DFT results

Calculations on CoSbTe (P21/c) with r²SCAN yield a shear modulus μ of 71 GPa and an elastic modulus of 173 GPa.